| compound | space group | system | method | remark | result |
|---|---|---|---|---|---|
| gas-phase dissociative electron attachment e⁻ + InMe(OMe)2 → In(OMe)2 + CH3⁻ | - | - | CCSD(T)//ωB97X-D3(BJ) | not checked against measurements | thermodynamic energy threshold E_thr at 0 K 2.61 eV |
| a-InGaZnO (In:Ga:Zn = 1:1:2) | - | O atom (bonded to 1 In, 1 Ga and 1 Zn; 3.04 Å from the defect) at an O vacancy holding one H (charge -1; as H on metal; the missing O was bonded to 1 In and 2 Zn; nearest metals Zn at 1.9 Å, Zn at 2.3 Å, Zn at 2.9 Å, In at 2.9 Å and Zn at 3.3 Å) | r²SCAN | such values missed their lab check; a learned potential made the glass; it may ionize in a larger cell; metals trap two of the electrons, and in HSE06 such forms are almost never as stable as charge +1; includes a lasting rearrangement of the glass | electric quadrupole coupling constant C_Q of the O-17 nucleus -2.82 MHz; ηQ 0.89 |
| α-Al2O3 | - | O vacancy (VO), charge +1, spin 1/2, about C2 symmetry | HSE | - | sum of Al atomic spin populations 0.67 electrons; sum of O atomic spin populations 0.33 electrons |
| dissociation of an isolated Al(O)H molecule into AlO and H⁻ upon capture of a free electron | - | - | r²SCAN-D4//ωB97X-D3(BJ) | not checked against measurements | thermodynamic energy threshold E_thr at 0 K 2.28 eV |
| HfO2 | #29 | F atom occupying an O lattice site (FO), charge 0, spin 1/2, on the O site with 3 Hf at a mean 2.10 Å, about C1 symmetry, nucleus: Hf with 7 O at 2.07 to 2.19 Å, 3.3 Å from the atom with the most spin | HSE | hardly checked against measurements for such a metal; this charge is never the stable one; the electron may be partly the host's own; the orbital term is left out, and may be large; the isotropic part lacks core polarization | isotropic component of the ¹⁷⁷Hf hyperfine tensor -10.0 MHz; ¹⁷⁷Hf anisotropic hyperfine parameter b (A∥ = a + 2b) 2.15 MHz |
| Pt(111)/wz-AlN(0001)/Pt(111) heterostructure under short-circuit conditions | - | 12 cation planes thick, fcc Pt strained to fit the film, abrupt single-domain model | LDA on r²SCAN+rVV10 geometries | the same calculation in r2SCAN+rVV10 missed its lab check; an electrode reconstructed; includes any change in the interface's bonding | n-type Schottky barrier for P away from the electrode relative to P toward it 0.10 eV |
| isolated neutral Cr–Cr atom pair | - | lowest electronic state found, relative to the separate atoms | scalar-relativistic CCSD(T) | not checked against measurements | interatomic potential at 0.6 Å 527.5 eV; interatomic potential at 0.7 Å 275.2 eV; interatomic potential at 0.8 Å 150.2 eV; interatomic potential at 0.9 Å 84.45 eV; interatomic potential at 1 Å 47.10 eV; interatomic potential at 1.1 Å 24.89 eV |
| dissociation of an isolated CuHCl molecule into CuH and Cl⁻ upon capture of a free electron | - | - | PBE0-D3(BJ)//ωB97X-D3(BJ) | not checked against measurements | thermodynamic energy threshold E_thr at 0 K -0.97 eV |
| gas-phase reaction TeF2 → TeF + F | - | - | PBE0-D3(BJ) | spin-orbit coupling is treated only roughly | DH_298 (bond dissociation enthalpy) 349.3 kJ/mol; ΔS_rxn at 298 K and 1 bar 119 J/(mol K) |
| a-SiO2 surface, OH coverage 4.1 nm⁻² | - | reaction OH* + CF3COOH → O2CCF3* + H2O (surface group's replacement), 1.45 nm² cell | transition-state theory on r²SCAN+rVV10 | not checked against measurements; one patch of a glass that a learned potential made | log10(rate/s⁻¹) per free site from the gas at 1 Torr, 200 °C -1.9; log10(rate/s⁻¹) per free site from the gas at 1 Torr, 300 °C -1.8; log10(rate/s⁻¹) per free site from the gas at 1 Torr, 400 °C -1.6; log10 of the rate coefficient in s⁻¹ for crossing the barrier out of the adsorbed state at 100 °C -3.0; log10 of the rate coefficient in s⁻¹ for crossing the barrier out of the adsorbed state at 200 °C 0.0; log10 of the rate coefficient in s⁻¹ for crossing the barrier out of the adsorbed state at 300 °C 2.0 |
| O interstitial in an electrode/dielectric/electrode stack of amorphous Al2O3 between TaN(001) | - | 2.9 Å inside the electrode from interface 1, 8.0×10¹³ per cm² | HSE | one site in one model; the defect moves or rebonds away from this site; includes a wider rearrangement of the stack; not checked against measurements | defect formation energy at the electrode Fermi level, referenced to O2 molecules -2.02 eV |
| MgH → Mg + H (gas phase) | - | - | r²SCAN-D4//ωB97X-D3(BJ) | not checked against measurements | D_0 1.52 eV |